Computed values

DFT (PBE) run on CuAl2O4 [Fd-3m] (remark: not the ground state; doubtful) finished: density of states within about 0.4 eV of the Fermi energy = 0.439 states/eV per atom
DFT (PBEsol) run on Ti3VSi8 [C222] finished: density of states within about 0.4 eV of the Fermi energy = 0.321 states/eV per atom
DFT (PBEsol) run on Pt3PdSi4 [Pmc21, No. 26], uniaxially strained by -1% along [100] finished: density of states within about 0.4 eV of the Fermi energy = 0.253 states/eV per atom, strain energy Es = 0.649 meV/atom, uniaxial stress σ (positive in tension) = -1.489 GPa
DFT (PBEsol) run on Ga3B3N5As [P3m1], -2.4% biaxial strain in the (0001) plane (remark: doubtful) finished: density of states within about 0.4 eV of the Fermi energy = 0.113 states/eV per atom
LAK run on Ta4MoN4Cl4 [P3m1] finished: density of states within about 0.4 eV of the Fermi energy = 0.417 states/eV per atom
LDA+U run on Os4AlGaO8 [F-43m, No. 216] finished: density of states within about 0.4 eV of the Fermi energy = 0.682 states/eV per atom, spin polarization around the Fermi energy = -10.44 %, maximum site-projected spin moment = 0.453 μ_B
DFT (PBE) run on Pd2NCl [P42, No. 77], lattice fixed to that of Pd2NBr finished: density of states within about 0.4 eV of the Fermi energy = 0.568 states/eV per atom
PBE+D3(BJ) run on Mo4S5SeTe2 [P3m1, No. 156], under 3 GPa (remark: doubtful) finished: density of states within about 0.4 eV of the Fermi energy = 0.116 states/eV per atom
SCAN run on TaSiC2 [P3m1, No. 156] finished: density of states within about 0.4 eV of the Fermi energy = 0.342 states/eV per atom
DFT-LDA run on ferrous chloride [C2/m, No. 12] (remark: not the ground state; doubtful) finished: density of states within about 0.4 eV of the Fermi energy = 1.120 states/eV per atom
DFT (PBE) run on ReMoO6 [P6/mmm, No. 191], +3% equibiaxial strain in (10-10), other strain components zero (remark: doubtful) finished: density of states within about 0.4 eV of the Fermi energy = 0.241 states/eV per atom
DFT (PBEsol) run on Ge5SnSiC5 [Pm], +1% uniaxial strain along [010] finished: density of states within about 0.4 eV of the Fermi energy = 0.136 states/eV per atom, strain energy Es = 1.016 meV/atom, uniaxial stress σ (positive in tension) = 2.419 GPa
AM05 run on HfWN2 [Cm, No. 8] finished: density of states within about 0.4 eV of the Fermi energy = 0.350 states/eV per atom, relative energy E_rel (reference: C2/m ordering) = 3.695 meV/atom
optB86b-vdW run on W4As3Te2I3 [Pm, No. 6], lattice fixed to that of W4As3Te2Br3 finished: density of states within about 0.4 eV of the Fermi energy = 0.499 states/eV per atom
DFT (PBEsol) run on La2CoNi7Zn2 [P-6m2] finished: density of states within about 0.4 eV of the Fermi energy = 0.890 states/eV per atom, spin polarization around the Fermi energy = -26.53 %, maximum site-projected spin moment = 0.961 μ_B
DFT-LDA run on Ag3In2CoO6 [C2/m, No. 12], lattice fixed to that of Na3In2CoO6 finished: density of states within about 0.4 eV of the Fermi energy = 0.368 states/eV per atom
LAK run on Cd3Sn5Se8 [Fmm2, No. 42] (remark: doubtful) finished: density of states within about 0.4 eV of the Fermi energy = 0.117 states/eV per atom
rev-vdW-DF2 run on W2Sn2S5Te3 [P3m1, No. 156], +1% equibiaxial strain in (0001), other strain components zero finished: density of states within about 0.4 eV of the Fermi energy = 0.262 states/eV per atom, strain energy Es = 2.263 meV/atom, mean in-plane stress (negative in compression) = 1.641 GPa
DFT (PBEsol) run on MoAl5 [P6322, No. 182] finished: density of states within about 0.4 eV of the Fermi energy = 0.190 states/eV per atom
DFT (PBEsol) run on CoNi4Si10 [R-3m, No. 166], uniaxially strained by -3% along [0001] finished: density of states within about 0.4 eV of the Fermi energy = 0.239 states/eV per atom
DFT (PBEsol) run on Mo6CaS8 [R-3, No. 148], uniaxially strained by -0.8% along [0001] (remark: doubtful) finished: density of states within about 0.4 eV of the Fermi energy = 0.456 states/eV per atom
DFT (PBEsol) run on TaSi7C8 [P3m1, No. 156] finished: density of states within about 0.4 eV of the Fermi energy = 0.119 states/eV per atom
DFT (PBEsol) run on cobalt(II) telluride [Cmcm, No. 63] finished: density of states within about 0.4 eV of the Fermi energy = 0.843 states/eV per atom
DFT (PBEsol) run on MgCo3O4 [P2/m, No. 10], uniaxially strained by -3.6% along [010] finished: density of states within about 0.4 eV of the Fermi energy = 0.671 states/eV per atom, maximum site-projected spin moment = 2.337 μ_B, strain energy Es = 7.765 meV/atom, uniaxial stress σ (positive in tension) = -8.127 GPa